Crystal, Space group, Theory, Result
orthorhombic PbGaF5, "P212121, no. 19", r2SCAN, bulk modulus B 45 GPa
YSn3, Amm2, r2SCAN, mean atomic volume 27.0 Å³ per atom